1. monoclinic Na3Ba2NpO6 [C2/m]: r2SCAN+U μ0M 0.11 T